We ran PBEsol+DMFT on NbTl2Br6 (C2/m) and found that its largest lasting moment of a d shell in the paramagnet is 0.928 μB and its largest instantaneous moment of a d shell is 1.681 μB. We ran rev-vdW-DF2 on Hg2Sn2SeTe3 (P3m1) and found that its formation energy is 0.00 eV per atom.